Simulation summary

single Ti_Sc defect 2.6 Å beneath the Sc-terminated ScSi(010) surface, axes c < a < b | rev-vdW-DF2 (remark: this method missed its lab check on pure metals) | Ti-for-Sc substitution energy vs. solid titanium and scandium 0.46 eV | solute segregation energy (zero at the corresponding site 4.8 Å deep, negative where this site is more stable) 0.01 eV
deposition of Mo(s) from MoBr4(g) and 4/3 NH3(g), releasing 2/3 N2(g) and 4 HBr(g) | optB88-vdW//rev-vdW-DF2 (remark: this method missed its lab check, putting depositions too far uphill) | reaction energy without zero-point or thermal corrections 2.20 eV | Gibbs free energy change at 200 °C for gaseous reactants and products each at 1 bar 0.41 eV | Gibbs free energy change at 300 °C for gaseous reactants and products each at 1 bar 0.13 eV | Gibbs free energy change at 400 °C for gaseous reactants and products each at 1 bar -0.14 eV
PhEt adsorbed on Ru(10-11), PhEt: ethylbenzene | detailed balance with unit sticking on rev-vdW-DF2 (remark: this method missed its lab check on binding energies) | log10 of the desorption rate constant in s⁻¹ at 200 °C -11.5 | log10 of the desorption rate constant in s⁻¹ at 300 °C -6.2 | log10 of the desorption rate constant in s⁻¹ at 400 °C -2.5
clean tungsten (110) surface, reaction Ru(tmm)(CO)3 → C7H5O3Ru* + H* (by C-H scission; Ru(tmm)(CO)3 = tricarbonyl(trimethylenemethane)ruthenium), in-plane cell area 1.13 nm², pressure of the gas 10 Pa | transition-state theory on optB88-vdW//r2SCAN+rVV10 (remark: r2SCAN+rVV10 missed its lab check on sticking probabilities; the adsorbed molecule has a nearly broken bond) | log10(r_net / s⁻¹) per site at 150 °C, competing reactions neglected 4.2 | log10(r_net / s⁻¹) per site at 250 °C, competing reactions neglected 4.2 | log10(r_net / s⁻¹) per site at 350 °C, competing reactions neglected 4.1 | log10(r_net / s⁻¹) per site at 450 °C, competing reactions neglected 4.1
the reaction I2* → 2 I* on Si-terminated tetragonal MoSi2(112) | harmonic transition-state theory on optB88-vdW//rev-vdW-DF2 (remark: the same calculation in rev-vdW-DF2 missed its lab check on barriers; the saddle is mainly another motion than the bond's breaking) | log10 of the forward rate constant in s⁻¹ at 200 °C 11.8 | log10 of the forward rate constant in s⁻¹ at 300 °C 11.9 | log10 of the forward rate constant in s⁻¹ at 400 °C 11.9 | common logarithm of the rate constant of the back reaction in s⁻¹ per site, at 300 °C and unit coverages -5.2 | log10 of the reaction probability per gas-surface collision at 300 °C 0.0
amorphous SiO2 surface bearing 4.1 OH per square nanometer, etch step (*O)3Si(OH) + H2O(g) → (*O)2Si(OH)2 + *OH (H2O breaking the Si-O back bond, with a neighbouring group of the surface as the proton's relay), Si site with initial Si-O bond lengths of 1.59, 1.62, 1.64 and 1.65 Å, cleavage of the 1.65 Å bond, 1.45 nm² surface cell | HSE06-D3(BJ)//r2SCAN+rVV10 (remark: r2SCAN+rVV10 missed its lab check on barriers; a higher saddle may lie on the way; one patch of a glass that a learned potential made; one site of one small amorphous model; the surface is metastable, as it has a lower form) | barrier height ΔE‡ above the adsorbed pre-reaction complex 1.61 eV | E(TS) − E(separated reactants) 0.95 eV | activation energy of the reverse reaction 1.67 eV
Cu2O(100) surface bearing 5.6 bridging OH groups per nm², representing the native oxide of copper, reaction TiCl4 → TiCl3* + Cl* (with one of the surface's OH pulled off it and onto the Ti, so that the unit has no bond to the surface), in-plane cell area 1.43 nm², pressure of the gas 10 Pa | transition-state theory on HSE06-D3(BJ)//r2SCAN+rVV10 (remark: r2SCAN+rVV10 missed its lab check on sticking probabilities; a product has no bond to the surface, and might desorb; includes a rearrangement of the surface; the product can fall back, so it assumes a further step that takes 1 s) | log10(r_net / s⁻¹) per site at 150 °C, competing reactions neglected 4.3 | log10(r_net / s⁻¹) per site at 250 °C, competing reactions neglected 4.2 | log10(r_net / s⁻¹) per site at 350 °C, competing reactions neglected 3.4 | log10(r_net / s⁻¹) per site at 450 °C, competing reactions neglected 1.4
Si3≡Si• dangling bond near the HfO2/Si(001) interface, 0.6 Å into the Si from interface 1, the upper (001) face of Si against HfO2, total charge 0, reaction: Si-H → bare Si + H in a nearby bond | HISS + transition-state theory with a kT/h prefactor (remark: one path at one site in one model; the same calculation in HSE06 missed its lab check) | decadic logarithm of the forward rate constant in 1/s, corrected for zero-point energy, at 125 °C -20.0 | decadic logarithm of the forward rate constant in 1/s, corrected for zero-point energy, at 400 °C -6.3